DFT results

r²SCAN+rVV10 gives glassy Al<sub>0.47</sub>Hf<sub>0.36</sub>La<sub>0.17</sub>O<sub>x</sub> (remark: a learned potential made the glass) a dens. of 6.204 g/cc, an E-modulus of 128 GPa, a mean cationic coordination number ⟨CN⟩ of 5.53, a mean nearest-neighbour bond distance of 2.072 Å and a per-atom formation energy of -3.52 eV per atom. r²SCAN+rVV10 gives amorphous Zr70Si20Ti10 oxide (remark: a learned potential made the glass) a dens. of 4.663 g/cc, an E-modulus of 106 GPa, a mean cationic coordination number ⟨CN⟩ of 5.77, a mean nearest-neighbour bond distance of 2.038 Å and a per-atom formation energy of -3.45 eV per atom.